First-principles data

| Compound | Symmetry | System | Theory | Remark | E_vac − E_F [eV] |
|---|---|---|---|---|---|
| monoclinic C6 Nb2 Sc3 Ta1 | C2/m | (010) slab, 9.5 Å slab | vdW-DF2 | - | 3.93 |
| tetragonal Ru3 Si2 W1 | P4/mmm | (101) slab, 11.0 Å slab | DFT-LDA | - | 4.61 |
| cubic Al1 Cu1 Rh2 | Fm-3m | (110) slab, 6.3 Å slab | r2SCAN meta-GGA | - | 4.92 |
| tetragonal Ag8 In1 | I4/mmm | (001) slab, 6.2 Å slab | HSE06 hybrid DFT | - | 4.12 |
| cubic Cu1 Ga1 Y2 | Fm-3m | (110) slab, 7.4 Å slab | DFT-LDA | - | 3.85 |
| tetragonal Al5 Ir4 Pt1 | P4/mmm | (110) slab, 6.2 Å slab | HSE06 hybrid DFT | - | 5.00 |
| rhombohedral Al4 Co1 Ni2 | R-3m | (0001) slab, 19.4 Å slab | r2SCAN meta-GGA | - | 4.30 |
| Sc3Ir2Co | P-3m1 | (10-10) surface, 11.6 Å film | r2SCAN meta-GGA | doubtful | 3.40 |